First-principles data

[rigid-ion Morse (force field)] Ti2SnO6 [C2], -1% biaxial strain in the (001) plane: mean biaxial stress (tension positive) = -0.408 GPa
[r2SCAN+rVV10] cubic Fe4LaP12 [Im-3, No. 204], +2.25% (001) biaxial strain: mean biaxial stress (tension positive) = 7.962 GPa
[DFT (PBEsol)] monoclinic Cu4O2SeS [P2, No. 3], -2.25% (001) biaxial strain (remark: doubtful): mean biaxial stress (tension positive) = -2.471 GPa
[DFT (PBEsol)] orthorhombic copper monoselenide, (001)-plane biaxial strain: +1.6%, cell clamped out of plane (remark: doubtful): mean biaxial stress (tension positive) = 3.329 GPa
[DFT (PBEsol)] corundum-type In2O3 [R-3c], +3% biaxial strain in the (0001) plane: mean biaxial stress (tension positive) = 8.758 GPa
[rev-vdW-DF2] SbTe4 [P4/mcc], +2.4% biaxial strain in the (001) plane: mean biaxial stress (tension positive) = 1.534 GPa
[DFT (PBEsol)] In3GaSb4 [P3m1], +4.5% biaxial strain in the (0001) plane, other dimensions held: mean biaxial stress (tension positive) = 3.830 GPa
[DFT (PBEsol)] Ba2SrTi3O9 [Cmm2], -3.6% biaxial strain in the (010) plane: mean biaxial stress (tension positive) = -13.53 GPa
[DFT (PBE)] tetragonal LiNiO2 (lithium nickelate) [P4/mmm, No. 123], (110)-plane biaxial strain: +1.5%, cell clamped out of plane (remark: doubtful): mean biaxial stress (tension positive) = 5.714 GPa
[DFT (PBEsol)] orthorhombic SnCdZn3Ag3 [Pmm2, No. 25], +1.6% (100) biaxial strain: mean biaxial stress (tension positive) = 1.222 GPa
[DFT (PBEsol)] tetragonal Bi6GaIn5 [P-4m2, No. 115], +0.75% (100) biaxial strain: mean biaxial stress (tension positive) = 0.437 GPa
[DFT (PBE)] orthorhombic In3Sb [Pmm2, No. 25], -3.6% (100) biaxial strain: mean biaxial stress (tension positive) = -2.771 GPa
[DFT (PBEsol)] Ge3Si3N8 [P-6], +2% biaxial strain in the (0001) plane: mean biaxial stress (tension positive) = 9.026 GPa
[DFT (PBE)] orthorhombic Tl2Ba2CuO6 (Tl2201) [Cmce, No. 64], -0.8% (001) biaxial strain (remark: doubtful): mean biaxial stress (tension positive) = -1.052 GPa
[DFT (PBE)] beta-zirconium molybdate, +3% (010) biaxial strain: mean biaxial stress (tension positive) = 4.911 GPa
[DFT (PBEsol)] tetragonal Sn4SeTe3 [P4/mmm, No. 123], -3% (001) biaxial strain: mean biaxial stress (tension positive) = -5.243 GPa
[DFT-LDA] monoclinic PdAg2P2O7 [C2/c, No. 15], +1% (010) biaxial strain: mean biaxial stress (tension positive) = 1.268 GPa
[DFT (PBEsol)] SnGe7 [P3m1], +3% biaxial strain in the (0001) plane, other dimensions held: mean biaxial stress (tension positive) = 4.078 GPa
[DFT-LDA] monoclinic Ni2CoFe [Cm, No. 8], +1% (001) biaxial strain: mean biaxial stress (tension positive) = 3.654 GPa
[DFT (PBEsol)] Mg3ZnO4 [R-3m], -1.5% biaxial strain in the (10-10) plane (remark: doubtful): mean biaxial stress (tension positive) = -5.561 GPa
[DFT (PBEsol)] rhombohedral SnIn5 [R32, No. 155], +1% (0001) biaxial strain: mean biaxial stress (tension positive) = 0.412 GPa
[PW91] Fe2CoNi [P4/mmm], +1% biaxial strain in the (001) plane, other dimensions held (remark: doubtful): mean biaxial stress (tension positive) = 3.119 GPa
[DFT (PBEsol)] tetragonal NiPd2MoGe2 [P-4m2, No. 115], -2.4% (100) biaxial strain: mean biaxial stress (tension positive) = -2.885 GPa
[DFT (PBE)] BaSrCa2Ti4O12 [I4/mmm], +2% biaxial strain in the (001) plane: mean biaxial stress (tension positive) = 6.319 GPa
[DFT (PBEsol)] tetragonal Sn2LaNaO6 [I-42m, No. 121], +2% (110) biaxial strain: mean biaxial stress (tension positive) = 5.662 GPa
[PBE+D4] hexagonal Zn3Ag [P-6m2, No. 187], +3.6% (0001) biaxial strain: mean biaxial stress (tension positive) = 4.508 GPa
[DFT-LDA] monoclinic Hg3Cd5Te8 [Pm, No. 6], (010)-plane biaxial strain: +3%, cell clamped out of plane: mean biaxial stress (tension positive) = 2.676 GPa
[DFT (PBEsol)] monoclinic AlCu2ScO4 [C2/m, No. 12], (001)-plane biaxial strain: +1.5%, cell clamped out of plane: mean biaxial stress (tension positive) = 6.114 GPa
[rev-vdW-DF2] monoclinic SnGe3Se3Te [Pm, No. 6], -4.5% (001) biaxial strain: mean biaxial stress (tension positive) = -2.635 GPa
[r2SCAN meta-GGA] HfWO5 [C2], +3.6% biaxial strain in the (100) plane: mean biaxial stress (tension positive) = 9.046 GPa
[DFT (PBEsol)] rhombohedral Al2Cu3Ni2 [R3m, No. 160], -1% (0001) biaxial strain (remark: doubtful): mean biaxial stress (tension positive) = -3.180 GPa
[DFT (PBE)] cubic Cu2O (dicopper oxide) [Pn-3m, No. 224], +1.5% (001) biaxial strain (remark: doubtful): mean biaxial stress (tension positive) = 0.715 GPa